Calculated properties

Formula	Symmetry	Case	Functional	Remark	Result
amorphous oxide of In and Zn in the atomic ratio 1:2	-	In atom (with a share of the trapped electrons; neighbours O at 2.12, 2.13, 2.22, 2.28 and 2.52 Å; nearest metal Zn at 2.67 Å; 1.97 Å from the defect) at an O vacancy (charge 0; the missing O was bonded to 2 In and 2 Zn; nearest metals In at 2.0 Å, Zn at 2.0 Å, Zn at 2.1 Å, In at 2.4 Å and Zn at 3.4 Å)	LAK ΔSCF on r²SCAN geometries	not checked against measurements; a learned potential made the glass; it may ionize in a larger cell	core-level In 3d binding-energy shift (relative to its element's mean in the defect-free film) -0.65 eV
cristobalite-like GeSe2	#122	Si_i	r²SCAN+rVV10 with HSE06 band edges	a lower state may be missing; such peaks were too low in GaN	emission peak if radiative (electron capture at charge +1) 0.94 eV
amorphous 5:1:6 indium-gallium-zinc oxide	-	O atom (neighbours Ga at 1.88 Å (which has 4 O), Zn at 1.95 Å (3 O), Zn at 2.10 Å (5 O), In at 2.14 Å (5 O); 2.62 Å from the defect) at an O vacancy (charge +1; the missing O was bonded to 1 In, 1 Ga and 2 Zn; nearest metals Zn at 1.8 Å, Zn at 1.8 Å, In at 2.6 Å, Ga at 2.9 Å and Zn at 3.5 Å)	HSE06 on r²SCAN geometries	not checked against measurements; a learned potential made the glass; it may ionize in a larger cell; this form is never the stable one in HSE06	isotropic ¹⁷O hyperfine coupling -59.7 MHz; principal ¹⁷O hyperfine value (smallest in size) -51.7 MHz; principal ¹⁷O hyperfine value (middle in size) -52.3 MHz; principal ¹⁷O hyperfine value (largest in size) -75.1 MHz
glassy Ga2O3	-	O atom (bonded to 3 Ga; 2.26 Å from the defect) at interstitial H (charge +1; as a hydroxyl; nearest metals Ga at 2.3 Å, Ga at 2.3 Å, Ga at 2.8 Å, Ga at 2.8 Å and Ga at 3.2 Å)	LAK on r²SCAN geometries	such values missed their lab check; a learned potential made the glass	quadrupole coupling C_Q of ¹⁷O 3.30 MHz
amorphous 1:1:4 indium-gallium-zinc oxide	-	Zn atom (bonded to 5 O; 3.36 Å from the defect) at interstitial H (charge -1; as H on metal; nearest metals Ga at 1.5 Å, Ga at 2.3 Å, Zn at 2.5 Å, Zn at 3.0 Å and Ga at 3.1 Å)	DFT (r2SCAN)	not checked against measurements; a learned potential made the glass; usually not the lowest form at this charge; without the cell's charged background, about 0.2 eV higher per unit of positive charge; with the core hole its sign may differ	initial-state Zn 1s binding-energy shift (relative to its element's mean in the defect-free film) -0.23 eV; initial-state Zn 1s binding-energy shift (relative to the same atom without the defect) -0.10 eV
InP	#216	in uniaxial strain normal to (110), lateral lattice held	DFT (r2SCAN)	-	stiffness of the softest long-wavelength acoustic wave (at 21% tensile strain) 8.5 GPa
Hf(NEtMe)4 adsorbed on a free monolayer of h-BN	-	coverage 0.74 per nm², intact	RPBE-D3//r²SCAN+rVV10	not checked against measurements	adsorption energy (negative if bound) -0.71 eV
Al/Ni-terminated NiAl(110) with adsorbed AlClI2	-	-	detailed balance with unit sticking on RPBE//rev-vdW-DF2	the same calculation in rev-vdW-DF2 missed its lab check on binding energies; a pose with a barely broken bond is lower; some starts fell apart, so it may be short-lived	log10 of the desorption rate constant in s⁻¹ (200 °C) 9.4; log10 of the desorption rate constant in s⁻¹ (300 °C) 10.7; log10 of the desorption rate constant in s⁻¹ (400 °C) 11.6
interstitial H in amorphous In-Ga oxide (In:Ga = 1:2)	-	180-atom sample no. 6	r²SCAN + transition-state theory	a learned potential made the glass; the activation energy is too high, to judge by measurements	log10 of the defect's diffusivity in cm²/s (at 100 °C, Fermi level at the conduction band minimum, with trapping at charge -1) -17.1; log10 of the defect's diffusivity in cm²/s (at 200 °C, Fermi level at the conduction band minimum, with trapping at charge -1) -13.9; log10 of the defect's diffusivity in cm²/s (at 300 °C, Fermi level at the conduction band minimum, with trapping at charge -1) -11.9; log10 of the defect's diffusivity in cm²/s (at 400 °C, Fermi level at the conduction band minimum, with trapping at charge -1) -10.4
lone tungsten adatom on suspended monolayer graphene with a subnanometre one-ring pore (six C atoms removed) whose 6 edge atoms are each capped by one hydrogen atom	-	-	RPBE on r²SCAN+rVV10 geometries	the same calculation in r2SCAN+rVV10 missed its lab check; a lower state that displaces an atom of the sheet isn't counted	binding energy (at its deepest site, against the free atom, positive if bound) 0.90 eV; energy relative to an adatom on the pristine sheet (at its deepest site) -0.84 eV
La–Y co-doped polar o-phase ZrO2 (Pca2_1) with La on 3.12% and Y on 3.12% of cation sites, compensated by vacancies on 1.56% of O sites	-	stress-free, one quasi-random Zr30LaYO63 cell	r²SCAN+rVV10	-	effective coordination number of O 3.4; mean bond length of O 2.149 Å
a-InGaZnO4 at a low density of 4.75 g/cm³	-	metal with a share of the trapped electrons at an O vacancy (charge 0)	HSE06 on r²SCAN geometries	such values missed their lab check; a learned potential made the glass; most sites include a lasting rearrangement of the glass	size of the quadrupole coupling C_Q of ⁶⁷Zn (mean over 7 sites where that is Zn) 33.7 MHz; size of the quadrupole coupling C_Q of ⁶⁷Zn (lowest of 7 sites where that is Zn) 13.3 MHz; size of the quadrupole coupling C_Q of ⁶⁷Zn (highest of 7 sites where that is Zn) 47.9 MHz; scatter (1σ) of the size of the quadrupole coupling C_Q of ⁶⁷Zn (over 7 sites where that is Zn) 15.8 MHz; size of the quadrupole coupling C_Q of ⁶⁷Zn (mean over the 4 sites where it's bonded to 2 O) 46.3 MHz; size of the quadrupole coupling C_Q of ⁶⁷Zn (mean over the 3 sites where it's bonded to 3 O) 17.0 MHz
CH2CHCH_ad → CHCHCH_ad + H_ad on IrSi (011) (Si-terminated, axes b < a < c)	-	-	rev-vdW-DF2	not checked against measurements	reaction energy (each species adsorbed separately) 0.18 eV
Si-I	-	S_Si-O_i associate, charge +2, Cs symmetry, atom: the defect's O, with 2 Si as neighbours	DFT (r2SCAN)	-	single-atom (Einstein) wavenumber (stiffest axis, with all other atoms held) 993 cm-1; single-atom (Einstein) wavenumber (middle axis, with all other atoms held) 279 cm-1; single-atom (Einstein) wavenumber (softest axis, with all other atoms held) 164 cm-1
bare Mo(110)	-	bis(tert-butylimido)bis(dimethylamido)molybdenum adsorbed on a full inhibitor layer of butanal (bound by butanal → C4H7O* + ½ H2; 5.9 per nm²), 1.54 nm² cell	rev-vdW-DF2//r²SCAN+rVV10	not checked against measurements	molecular adsorption energy (negative if bound) -0.61 eV
gaseous SiCl(NH2)3	-	name: triaminochlorosilane	ωB97X-D3(BJ)	-	Hirshfeld charge on the Si atom 0.44 e; Hirshfeld charge on the Cl atom -0.17 e; Hirshfeld charge on each amido ligand -0.08 e